Calculated properties

formula	case	functional	remark	result
Al(CH3)_ads + H_ads → Al_ads + CH4_ads on the (0001) surface of ruthenium	-	harmonic transition-state theory on rev-vdW-DF2	this method missed its lab check on barriers	common logarithm of the rate constant of the forward reaction in s⁻¹ per site, at 200 °C and unit coverages -5.9; common logarithm of the rate constant of the forward reaction in s⁻¹ per site, at 300 °C and unit coverages -2.6; common logarithm of the rate constant of the forward reaction in s⁻¹ per site, at 400 °C and unit coverages -0.3; log10 of the reverse rate constant in s⁻¹ at 300 °C, per site at unit coverages 2.7
pristine Co(0001)	ordered monolayer of the thiol C2H6S (R-SH → RS* + ½ H2, R = ethyl), 5.44 molecules per nm², 2 per cell	rev-vdW-DF2	this kind of calculation missed its lab check; such changes were mostly too negative	overlayer-induced change in work function ΔW -1.79 eV
the gas-phase dissociation GaHF → GaH + F	-	B2GP-PLYP-D3(BJ)//ωB97X-D3(BJ)	not checked against measurements	0 K bond dissociation energy 4.06 eV
an isolated pair of neutral Sr and W atoms	lowest electronic state found, relative to the separate atoms	scalar-relativistic r²SCAN	not checked against measurements; lacks spin-orbit coupling, which matters here	pair interaction energy at an interatomic distance of 1.1 Å 144.0 eV; pair interaction energy at an interatomic distance of 1.2 Å 92.90 eV; pair interaction energy at an interatomic distance of 1.3 Å 60.73 eV; pair interaction energy at an interatomic distance of 1.4 Å 39.64 eV; pair interaction energy at an interatomic distance of 1.5 Å 25.46 eV; pair interaction energy at an interatomic distance of 1.6 Å 16.16 eV